Conduction electrons in trirutile Li2GeF6 was studied in r2SCAN+SOC, where its Seebeck coefficient (1e+18 cm⁻³ doping, 300 K) equals -471 uV/K, its Seebeck coefficient (1e+19 cm⁻³ doping, 300 K) equals -276 uV/K, its Seebeck coefficient (1e+20 cm⁻³ doping, 300 K) equals -107 uV/K and its Seebeck coefficient (1e+21 cm⁻³ doping, 300 K) equals -26 uV/K. Conduction electrons in orthorhombic Hg3CdSe4 (space group Pmn21, orthorhombic) was studied in HSE06+SOC, where its Seebeck coefficient (1e+18 cm⁻³ doping, 300 K) equals -98 uV/K and its Seebeck coefficient (1e+19 cm⁻³ doping, 300 K) equals -37 uV/K. Within r2SCAN+SOC, conduction electrons in monoclinic BaTi2O5 (space group C2, monoclinic) is found to have a Seebeck coefficient (1e+18 cm⁻³ doping, 300 K) of -531 uV/K, a Seebeck coefficient (1e+19 cm⁻³ doping, 300 K) of -334 uV/K, a Seebeck coefficient (1e+20 cm⁻³ doping, 300 K) of -154 uV/K and a Seebeck coefficient (1e+21 cm⁻³ doping, 300 K) of -40 uV/K. Conduction electrons in trigonal Sr5Bi2Te2S6 (space group P-3m1, trigonal) was studied in r2SCAN+SOC (remark: The undoped crystal's own electrons and holes change the coefficient by 10 μV/K or more up to 10¹⁸ per cm³ at 600 K and up to 10¹⁸ at 900 K, and the second set's often at heavier doping and lower temperature too. Those values hang on the gap, and on giving electrons and holes the same relaxation time. r2SCAN usually makes a gap too narrow. HSE06 gives these bands a gap of 0.61 eV), where its Seebeck coefficient (1e+18 cm⁻³ doping, 300 K) equals -300 uV/K, its Seebeck coefficient (1e+19 cm⁻³ doping, 300 K) equals -108 uV/K and its Seebeck coefficient (1e+20 cm⁻³ doping, 300 K) equals -38 uV/K. Holes in MgCdSi2As4 (space group I-4) was studied in HSE06+SOC, where its Seebeck coefficient (1e+18 cm⁻³ doping, 300 K) equals 396 uV/K, its Seebeck coefficient (1e+19 cm⁻³ doping, 300 K) equals 223 uV/K, its Seebeck coefficient (1e+20 cm⁻³ doping, 300 K) equals 126 uV/K and its Seebeck coefficient (1e+21 cm⁻³ doping, 300 K) equals 66 uV/K. P-type carriers in tetragonal CuAlSiSe4 (space group I-4, tetragonal) was studied in r2SCAN+SOC, where its Seebeck coefficient (1e+18 cm⁻³ doping, 300 K) equals 759 uV/K, its Seebeck coefficient (1e+19 cm⁻³ doping, 300 K) equals 561 uV/K, its Seebeck coefficient (1e+20 cm⁻³ doping, 300 K) equals 363 uV/K and its Seebeck coefficient (1e+21 cm⁻³ doping, 300 K) equals 171 uV/K. Within r2SCAN+SOC, p-type carriers in orthorhombic Sr2TaN3 (space group Cmc21, orthorhombic) is found to have a Seebeck coefficient (1e+18 cm⁻³ doping, 300 K) of 689 uV/K, a Seebeck coefficient (1e+19 cm⁻³ doping, 300 K) of 491 uV/K, a Seebeck coefficient (1e+20 cm⁻³ doping, 300 K) of 296 uV/K and a Seebeck coefficient (1e+21 cm⁻³ doping, 300 K) of 127 uV/K. Conduction electrons in rhombohedral AgCoS2 (space group R-3m, rhombohedral) was studied in r2SCAN+SOC (remark: The undoped crystal's own electrons and holes change the coefficient by 10 μV/K or more up to 10¹⁸ per cm³ at 600 K and up to 10¹⁹ at 900 K, and the second set's often at heavier doping and lower temperature too. Those values hang on the gap, and on giving electrons and holes the same relaxation time. r2SCAN usually makes a gap too narrow. HSE06 gives these bands a gap of 1.23 eV), where its Seebeck coefficient (1e+18 cm⁻³ doping, 300 K) equals -550 uV/K, its Seebeck coefficient (1e+19 cm⁻³ doping, 300 K) equals -353 uV/K, its Seebeck coefficient (1e+20 cm⁻³ doping, 300 K) equals -169 uV/K and its Seebeck coefficient (1e+21 cm⁻³ doping, 300 K) equals -55 uV/K. Within r2SCAN+SOC, p-type carriers in monoclinic PdSnS3 (space group C2/m, monoclinic) (remark: The undoped crystal's own electrons and holes change the coefficient by 10 μV/K or more up to 10¹⁸ per cm³ at 900 K, and the second set's often at heavier doping and lower temperature too. Those values hang on the gap, and on giving electrons and holes the same relaxation time. r2SCAN usually makes a gap too narrow. HSE06 gives these bands a gap of 1.97 eV) is found to have a Seebeck coefficient (1e+18 cm⁻³ doping, 300 K) of 531 uV/K, a Seebeck coefficient (1e+19 cm⁻³ doping, 300 K) of 334 uV/K, a Seebeck coefficient (1e+20 cm⁻³ doping, 300 K) of 148 uV/K and a Seebeck coefficient (1e+21 cm⁻³ doping, 300 K) of 41 uV/K. Within HSE06+SOC, conduction electrons in monoclinic MgWO4 (space group P2/c, monoclinic) is found to have a Seebeck coefficient (1e+18 cm⁻³ doping, 300 K) of -647 uV/K, a Seebeck coefficient (1e+19 cm⁻³ doping, 300 K) of -449 uV/K, a Seebeck coefficient (1e+20 cm⁻³ doping, 300 K) of -256 uV/K and a Seebeck coefficient (1e+21 cm⁻³ doping, 300 K) of -96 uV/K. Within r2SCAN+SOC, p-type carriers in trigonal Ba3SrTa2O9 (space group P-3m1, trigonal) is found to have a Seebeck coefficient (1e+18 cm⁻³ doping, 300 K) of 767 uV/K, a Seebeck coefficient (1e+19 cm⁻³ doping, 300 K) of 569 uV/K, a Seebeck coefficient (1e+20 cm⁻³ doping, 300 K) of 372 uV/K and a Seebeck coefficient (1e+21 cm⁻³ doping, 300 K) of 179 uV/K. Within r2SCAN+SOC, electrons in Hf3ZrO8 (space group I-42m) is found to have a Seebeck coefficient (1e+18 cm⁻³ doping, 300 K) of -586 uV/K, a Seebeck coefficient (1e+19 cm⁻³ doping, 300 K) of -392 uV/K, a Seebeck coefficient (1e+20 cm⁻³ doping, 300 K) of -226 uV/K and a Seebeck coefficient (1e+21 cm⁻³ doping, 300 K) of -98 uV/K. Holes in ZnGeN2 (space group I-42d) was studied in r2SCAN+SOC, where its Seebeck coefficient (1e+18 cm⁻³ doping, 300 K) equals 527 uV/K, its Seebeck coefficient (1e+19 cm⁻³ doping, 300 K) equals 338 uV/K, its Seebeck coefficient (1e+20 cm⁻³ doping, 300 K) equals 190 uV/K and its Seebeck coefficient (1e+21 cm⁻³ doping, 300 K) equals 89 uV/K. Holes in ZrV2O7 (space group Pa-3) was studied in r2SCAN+SOC (remark: The holes are so heavy that they may hop rather than move in bands, which the calculation assumes), where its Seebeck coefficient (1e+18 cm⁻³ doping, 300 K) equals 779 uV/K, its Seebeck coefficient (1e+19 cm⁻³ doping, 300 K) equals 581 uV/K, its Seebeck coefficient (1e+20 cm⁻³ doping, 300 K) equals 382 uV/K and its Seebeck coefficient (1e+21 cm⁻³ doping, 300 K) equals 181 uV/K. Within HSE06+SOC, conduction electrons in triclinic Bi2O2(SO3) (space group P1, triclinic) is found to have a Seebeck coefficient (1e+18 cm⁻³ doping, 300 K) of -465 uV/K, a Seebeck coefficient (1e+19 cm⁻³ doping, 300 K) of -270 uV/K, a Seebeck coefficient (1e+20 cm⁻³ doping, 300 K) of -108 uV/K and a Seebeck coefficient (1e+21 cm⁻³ doping, 300 K) of -34 uV/K. Conduction electrons in orthorhombic SrZrSe3 (space group Pnma, orthorhombic) was studied in HSE06+SOC, where its Seebeck coefficient (1e+18 cm⁻³ doping, 300 K) equals -436 uV/K, its Seebeck coefficient (1e+19 cm⁻³ doping, 300 K) equals -243 uV/K, its Seebeck coefficient (1e+20 cm⁻³ doping, 300 K) equals -87 uV/K and its Seebeck coefficient (1e+21 cm⁻³ doping, 300 K) equals -17 uV/K. Within r2SCAN+SOC, conduction electrons in triclinic BiInTa2O8 (space group P-1, triclinic) is found to have a Seebeck coefficient (1e+18 cm⁻³ doping, 300 K) of -683 uV/K, a Seebeck coefficient (1e+19 cm⁻³ doping, 300 K) of -486 uV/K, a Seebeck coefficient (1e+20 cm⁻³ doping, 300 K) of -291 uV/K and a Seebeck coefficient (1e+21 cm⁻³ doping, 300 K) of -107 uV/K. Within HSE06+SOC, p-type carriers in tetragonal NbP (space group I41md, tetragonal) is found to have a Seebeck coefficient (1e+18 cm⁻³ doping, 300 K) of -18 uV/K, a Seebeck coefficient (1e+19 cm⁻³ doping, 300 K) of -11 uV/K, a Seebeck coefficient (1e+20 cm⁻³ doping, 300 K) of 52 uV/K and a Seebeck coefficient (1e+21 cm⁻³ doping, 300 K) of 29 uV/K. Within r2SCAN+SOC, conduction electrons in K2NiF4-type Ba2PbO4 is found to have a Seebeck coefficient (1e+18 cm⁻³ doping, 300 K) of -396 uV/K, a Seebeck coefficient (1e+19 cm⁻³ doping, 300 K) of -206 uV/K and a Seebeck coefficient (1e+20 cm⁻³ doping, 300 K) of -66 uV/K. Within r2SCAN+SOC, p-type carriers in rhombohedral K2SrBe2F8 (space group R-3m, rhombohedral) (remark: The holes are so heavy that they may hop rather than move in bands, which the calculation assumes) is found to have a Seebeck coefficient (1e+18 cm⁻³ doping, 300 K) of 815 uV/K, a Seebeck coefficient (1e+19 cm⁻³ doping, 300 K) of 616 uV/K, a Seebeck coefficient (1e+20 cm⁻³ doping, 300 K) of 419 uV/K and a Seebeck coefficient (1e+21 cm⁻³ doping, 300 K) of 226 uV/K. Within HSE06+SOC, conduction electrons in tetragonal BaMg2Si2 (space group I4/mmm, tetragonal) is found to have a Seebeck coefficient (1e+18 cm⁻³ doping, 300 K) of 5 uV/K, a Seebeck coefficient (1e+19 cm⁻³ doping, 300 K) of 5 uV/K, a Seebeck coefficient (1e+20 cm⁻³ doping, 300 K) of 4 uV/K and a Seebeck coefficient (1e+21 cm⁻³ doping, 300 K) of -16 uV/K. Conduction electrons in orthorhombic ZnP2 (space group Pna21, orthorhombic) was studied in HSE06+SOC, where its Seebeck coefficient (1e+18 cm⁻³ doping, 300 K) equals -517 uV/K, its Seebeck coefficient (1e+19 cm⁻³ doping, 300 K) equals -321 uV/K and its Seebeck coefficient (1e+21 cm⁻³ doping, 300 K) equals -42 uV/K. Within HSE06+SOC, p-type carriers in cubic CdPo (space group F-43m, cubic) is found to have a Seebeck coefficient (1e+18 cm⁻³ doping, 300 K) of -32 uV/K, a Seebeck coefficient (1e+19 cm⁻³ doping, 300 K) of 149 uV/K and a Seebeck coefficient (1e+20 cm⁻³ doping, 300 K) of 80 uV/K. Within HSE06+SOC, p-type carriers in beta-Be(OH)2 is found to have a Seebeck coefficient (1e+18 cm⁻³ doping, 300 K) of 646 uV/K, a Seebeck coefficient (1e+19 cm⁻³ doping, 300 K) of 450 uV/K, a Seebeck coefficient (1e+20 cm⁻³ doping, 300 K) of 268 uV/K and a Seebeck coefficient (1e+21 cm⁻³ doping, 300 K) of 146 uV/K. Within r2SCAN+SOC, conduction electrons in orthorhombic Sr2PtO3 (space group Immm, orthorhombic) (remark: The undoped crystal's own electrons and holes change the coefficient by 10 μV/K or more up to 10¹⁸ per cm³ at 600 K and up to 10¹⁹ at 900 K, and the second set's often at heavier doping and lower temperature too. Those values hang on the gap, and on giving electrons and holes the same relaxation time. r2SCAN usually makes a gap too narrow. HSE06 gives these bands a gap of 1.98 eV) is found to have a Seebeck coefficient (1e+18 cm⁻³ doping, 300 K) of -625 uV/K, a Seebeck coefficient (1e+19 cm⁻³ doping, 300 K) of -426 uV/K, a Seebeck coefficient (1e+20 cm⁻³ doping, 300 K) of -228 uV/K and a Seebeck coefficient (1e+21 cm⁻³ doping, 300 K) of -50 uV/K. Conduction electrons in triclinic Rb2AgPS4 (space group P-1, triclinic) was studied in r2SCAN+SOC, where its Seebeck coefficient (1e+18 cm⁻³ doping, 300 K) equals -581 uV/K, its Seebeck coefficient (1e+19 cm⁻³ doping, 300 K) equals -384 uV/K, its Seebeck coefficient (1e+20 cm⁻³ doping, 300 K) equals -198 uV/K and its Seebeck coefficient (1e+21 cm⁻³ doping, 300 K) equals -49 uV/K. Within r2SCAN+SOC, p-type carriers in galena (PbS) (remark: The undoped crystal's own electrons and holes change the coefficient by 10 μV/K or more up to 10¹⁸ per cm³ at 300 K, up to 10¹⁹ at 600 K and up to 10¹⁹ at 900 K, and the second set's often at heavier doping and lower temperature too. Those values hang on the gap, and on giving electrons and holes the same relaxation time. r2SCAN usually makes a gap too narrow. HSE06 gives these bands a gap of 0.29 eV) is found to have a Seebeck coefficient (1e+18 cm⁻³ doping, 300 K) of 266 uV/K, a Seebeck coefficient (1e+19 cm⁻³ doping, 300 K) of 131 uV/K and a Seebeck coefficient (1e+20 cm⁻³ doping, 300 K) of 55 uV/K. Electrons in Sr5Bi3F (space group I4/mcm) was studied in r2SCAN+SOC (remark: The undoped crystal's own electrons and holes change the coefficient by 10 μV/K or more up to 10¹⁸ per cm³ at 300 K, up to 10¹⁹ at 600 K and up to 10²⁰ at 900 K, and the second set's often at heavier doping and lower temperature too. Those values, of which some even have their sign reversed, hang on the gap, and on giving electrons and holes the same relaxation time. r2SCAN usually makes a gap too narrow. HSE06 gives these bands a gap of 0.01 eV), where its Seebeck coefficient (1e+18 cm⁻³ doping, 300 K) equals -155 uV/K, its Seebeck coefficient (1e+19 cm⁻³ doping, 300 K) equals -81 uV/K, its Seebeck coefficient (1e+20 cm⁻³ doping, 300 K) equals -92 uV/K and its Seebeck coefficient (1e+21 cm⁻³ doping, 300 K) equals -27 uV/K. P-type carriers in orthorhombic Sn2IF3 (space group Cmcm, orthorhombic) was studied in HSE06+SOC, where its Seebeck coefficient (1e+18 cm⁻³ doping, 300 K) equals 457 uV/K, its Seebeck coefficient (1e+19 cm⁻³ doping, 300 K) equals 264 uV/K, its Seebeck coefficient (1e+20 cm⁻³ doping, 300 K) equals 105 uV/K and its Seebeck coefficient (1e+21 cm⁻³ doping, 300 K) equals 77 uV/K. P-type carriers in orthorhombic GaSbO4 (space group Cmmm, orthorhombic) was studied in r2SCAN+SOC, where its Seebeck coefficient (1e+18 cm⁻³ doping, 300 K) equals 540 uV/K, its Seebeck coefficient (1e+19 cm⁻³ doping, 300 K) equals 343 uV/K, its Seebeck coefficient (1e+20 cm⁻³ doping, 300 K) equals 161 uV/K and its Seebeck coefficient (1e+21 cm⁻³ doping, 300 K) equals 50 uV/K. Within r2SCAN+SOC, conduction electrons in tilasite (CaMg(AsO4)F) is found to have a Seebeck coefficient (1e+18 cm⁻³ doping, 300 K) of -402 uV/K, a Seebeck coefficient (1e+19 cm⁻³ doping, 300 K) of -212 uV/K and a Seebeck coefficient (1e+20 cm⁻³ doping, 300 K) of -68 uV/K. Within r2SCAN+SOC, p-type carriers in monoclinic RbZn(HSeO3)2Br (space group P2/c, monoclinic) is found to have a Seebeck coefficient (1e+18 cm⁻³ doping, 300 K) of 661 uV/K, a Seebeck coefficient (1e+19 cm⁻³ doping, 300 K) of 463 uV/K, a Seebeck coefficient (1e+20 cm⁻³ doping, 300 K) of 270 uV/K and a Seebeck coefficient (1e+21 cm⁻³ doping, 300 K) of 91 uV/K.